PBEsol on HSE06 geometries run on m-hafnia, W_Hf–Y_Hf center, charge -1, spin 1, about C1 symmetry finished: N↑ − N↓ summed over all Hf atoms = 0.13 electrons, N↑ − N↓ summed over all O atoms = 0.51 electrons, N↑ − N↓ summed over all W atoms = 1.36 electrons, N↑ − N↓ summed over all Y atoms = 0.00 electrons